[r2SCAN] Cl-on-Mo substitution at the tetragonal-MoSi2(110)/Ru(0001) coincidence interface, most stable site, one solute atom per 1.24 nm², matched at 7:19 surface cells, rotated by 4.2°, Ru strained by 1.6% and 1.3% (remark: an idealized interface, with no sites tried inside the Ru): nearest Ru neighbor distance of the Cl solute = 2.29 angstrom, nearest Si neighbor distance of the Cl solute = 2.30 angstrom, net Bader charge of the Cl solute = -0.78 e, site volume of the Cl solute from Voronoi tessellation = 15.8 Å^3